Calculated properties

Calculations on Mg4MnTe4S (I-4, #82) with r²SCAN+rVV10 yield a largest atomic moment of 4.39 μB, a magnetisation of 0.00 T and a lead of parallel spins over the best other order of -1 meV per magnetic atom. With r2SCAN, we obtain for LiPbGaF6 (P-31c) a formation energy of -2.88 eV/atom.